First-principles data

When a neutral vacancy on the calcium sublattice in AlPt3Ca2Ge4 [P-4m2] (30-atom supercell, referenced to the pure elements) is calculated with DFT (LDA) (remark: doubtful: it includes the strain energy of another functional's geometry), the formation enthalpy is 4.18 eV.
When CoFe3Si4 [R3] is calculated with hybrid DFT (HSE06), the DOS within ~0.4 eV of EF is 0.197 states/eV per atom, the spin polarisation in the vicinity of the Fermi level is 29.09 % and the largest single-site spin moment (m_max) is 1.796 Bohr magnetons.
We ran hybrid DFT (HSE06) on a substitutional iron impurity at the aluminum site in Al4ZnNi [Fddd] (1 out of 16) and found that its DOS within ~0.4 eV of EF is 0.280 states/eV per atom, its spin polarisation in the vicinity of the Fermi level is -3.51 %, its net magnetic moment of the simulation cell (spin only) is 3.245 Bohr magnetons and its largest single-site spin moment (m_max) is 3.421 Bohr magnetons.
We ran DFT (r2SCAN) on a (100) slab of NaBTiO4 [I-4] (7.4 Å thick film) and found that its theoretical bandgap is 1.35 eV.
We ran hybrid DFT (HSE06) on the (11-20) surface of BaSrO2 [P-6m2] (3.6 Å film) and found that its theoretical min. direct gap is 1.861 eV.
We ran DFT (r2SCAN) on Sr2Pd4Ge3Si [P-4m2] and found that its DOS within ~0.4 eV of EF is 0.471 states/eV per atom.
When a (100) slab of AlCu3Ni4 [I4/mmm] (5.4 Å thick film) is calculated with DFT (PBEsol), the WF is 4.95 eV.
We ran TM on a substitutional gallium impurity at the aluminum site (next to 9 Al and 3 Ni) in NiAl (nickel monoaluminide) [P-3m1] (1 out of 27) (remark: doubtful: it includes the strain energy of another functional's geometry) and found that its energy of substitution is -0.08 eV.
When a (100) slab of BiBaS2F [P4/nmm] (4.2 Å thick film) is calculated with vdW-DF3-opt1 (remark: doubtful: it includes the strain energy of another functional's geometry), the E_surf is 0.44 J/m^2.
When Pt2Ni5 [C2/m] is calculated with DFT (PBEsol) (remark: without LO-TO splitting), the highest phonon wavenumber at q = 0 (without LO–TO splitting) is 258 cm^-1.
We ran r2SCAN+D3(BJ) on InTi5 [Amm2] and found that its V/N is 17.6 Å³ per atom.
We ran vdW-DF2 on VTi3Si2Ge2 [Pmmm] and found that its DOS within ~0.4 eV of EF is 0.661 states/eV per atom.
When Ga5InTeSe5 [Cm] is calculated with HSE06+D3, the V/N is 27.0 Å³ per atom.
We ran DFT (r2SCAN) on a neutral vacancy on the cadmium sublattice in Zn2CdMgO4 [R3m] (32-atom supercell, referenced to the pure elements) and found that its formation enthalpy is 4.84 eV.
We ran DFT (LDA) on a (001) slab of layered perovskite distrontium ruthenate [I4/mmm] (19.0 Å thick film) and found that its E_surf is 0.90 J/m^2.
When a neutral carbon interstitial in Al3FeBa [Pm-3m] (35-atom supercell, referenced to the pure elements) is calculated with AM05 (remark: doubtful: it includes the strain energy of another functional's geometry), the formation enthalpy is 1.67 eV.
When Co2NbTe3 [P21/m] is calculated with HSEsol (remark: doubtful: differences from other cells or methods may come from unequal k-meshes, smearings or other settings), the spin polarisation in the vicinity of the Fermi level is -17.92 %.
We ran DFT (PBEsol) on the (010) surface of Rb2NaMnO4 [P21/m] (5.9 Å film) and found that its magnetization M is 0.25 μB/atom.
We ran vdW-DF3-opt2 on Zn2Zr3Hf3O2 [Cm] and found that its DOS within ~0.4 eV of EF is 0.672 states/eV per atom and its E_mix (ref. Zr3ZnO and Hf3ZnO, both Cmcm) is 0.736 meV per atom.
We ran DFT (PBEsol) on a (001) slab of Ga2Sr5 [C2/c] (8.1 Å thick film) and found that its E_surf is 0.57 J/m^2.
When a neutral vacancy on the magnesium sublattice in HfV2MgO6 [R3] (40-atom supercell, referenced to the pure elements) is calculated with r2SCAN+D3(BJ)-ATM, the formation enthalpy is 4.20 eV.
When a substitutional molybdenum impurity at the copper site in β-CuPd (1 out of 16) is calculated with r2SCAN+rVV10, the energy of substitution is 0.24 eV.
When a substitutional gallium impurity at the tin site (site 2 of 3) in Sn4Cu3PdLa2 [C222] (1 out of 12) is calculated with DFT (PBEsol), the energy of substitution is -0.01 eV.
We ran hybrid DFT (HSE06) on a substitutional tin impurity at the bismuth site in BiTaO4 (bismuth tantalate) [Pnc2] (1 out of 4) and found that its theoretical largest Eg near the Fermi energy is 1.665 eV, its theoretical gap between the highest occupied and lowest unoccupied levels is 1.057 eV, its net magnetic moment of the simulation cell (spin only) is 1 Bohr magnetons and its largest single-site spin moment (m_max) is 0.217 Bohr magnetons. Experiment gives undoped BiTaO4 (phase not stated) a band gap of 2.6 eV.